When the complex formed by chlorine on the oxygen site and scandium on the zirconium site in monoclinic zirconia (charge +1, spin 1/2, on the O site with 3 Zr at a mean 2.09 Å, about C1 symmetry, nucleus: Zr with 6 O at 2.03 to 2.28 Å and 1 Cl at 2.54 Å, 4.92 Å from the atom with the most spin) is calculated with PBEsol on HSE06 geometries (remark: this charge is never the stable one; the isotropic part lacks core polarization), the anisotropic component (A∥ − A_iso)/2 of the ⁹¹Zr hyperfine tensor is -3.87 MHz.
We ran HSE06 hybrid DFT on the complex formed by tungsten on the hafnium site and a vacancy on the hafnium sublattice in HfZrO4 (HZO) (Pc) (polar orthorhombic phase, Hf and Zr in alternate (001) planes, charge -1, spin 1/2, about C1 symmetry, nucleus: Zr with 7 O at 2.01 to 2.28 Å, 2.15 Å from the atom with the most spin) (remark: this charge is never the stable one; the isotropic part lacks core polarization) and found that its anisotropic component (A∥ − A_iso)/2 of the ⁹¹Zr hyperfine tensor is -1.10 MHz.
We ran PBEsol on HSE06 geometries on the complex formed by lanthanum on the zirconium site and nitrogen on the oxygen site in zircon (ZrSiO4) (charge +1, spin 1/2, about C1 symmetry, nucleus: Zr with 7 O at 2.04 to 2.50 Å and 1 N at 2.26 Å, 2.26 Å from the atom with the most spin) (remark: a lower, rearranged state exists; the isotropic part lacks core polarization) and found that its anisotropic component (A∥ − A_iso)/2 of the ⁹¹Zr hyperfine tensor is -2.32 MHz.